DFT results

Formula, Symmetry, Theory, Result
MgNi2Sn4, R-3m, r²SCAN, absolute value of eQV_zz/h at the nickel nucleus 1.26 MHz; highest nuclear quadrupole resonance frequency of nickel 0.629 MHz
Sc2HfCo3, P4/mmm, r²SCAN, reflectance at 450 nm 50 %; reflectance at 550 nm 45 %; reflectance at 633 nm 42 %; reflectance at 650 nm 42 %
CsNaNp2Cl8, C2/m, r2SCAN+rVV10, Nv at 300 K 2.5e+20 per cm³; energy offset ΔE to the next same-spin valence band 0.05 eV; splitting between the highest spin-up and highest spin-down valence states 2.34 eV
Ba5ZnGa2, I4/mcm, r²SCAN, plasma frequency 1.53 eV; RMS Fermi velocity 2.48 ×10⁵ m/s; interconnect figure of merit ρλ 56.6 ×10⁻¹⁶ Ω m²; smallest principal plasma frequency 1.43 eV; max. plasma freq. 1.57 eV; electrical resistivity times electron mean free path (ρ·λ) for transport along the best axis 53.9 ×10⁻¹⁶ Ω m²
MnFe2B4, Immm, r²SCAN, 11 component of the elastic stiffness tensor in Voigt notation 350 GPa; 12 component of the elastic stiffness tensor in Voigt notation 127 GPa; 13 component of the elastic stiffness tensor in Voigt notation 146 GPa; 22 component of the elastic stiffness tensor in Voigt notation 513 GPa; 23 component of the elastic stiffness tensor in Voigt notation 121 GPa; 33 component of the elastic stiffness tensor in Voigt notation 469 GPa
C7H6CuMo2N4O7, P-1, r2SCAN+rVV10, distance to the convex hull 199 meV per atom; cohesive energy 5.23 eV/atom; volumetric mass density 3.13 g cm⁻³
Ba4YNp3O12, C2/m, r²SCAN, magnetisation μ0M 0.069 T
Ba2CmReO6, Fm-3m, r²SCAN, highest nuclear quadrupole resonance frequency of oxygen 0.371 MHz
NbRhPtZn, I-4m2, r²SCAN, EFG tensor eigenvalue Vzz for Nb -0.64 ×10²¹ V/m²; electric field gradient asymmetry η at the niobium nucleus 0.00; absolute value of eQV_zz/h at the niobium nucleus 4.99 MHz; highest nuclear quadrupole resonance frequency of niobium 0.831 MHz; EFG tensor eigenvalue Vzz for Rh -2.45 ×10²¹ V/m²; electric field gradient asymmetry η at the rhodium nucleus 0.00
Ba2ThMoO6, I4/m, HSE06, calculated minimum direct band gap 1.46 eV
Bi6TcO12, P-1, r²SCAN, ΔEf -1.33 eV/atom
Li3CeSc2Te6, C2/m, r2SCAN+rVV10, magnetic moment per atom 0.00 Bohr magnetons per atom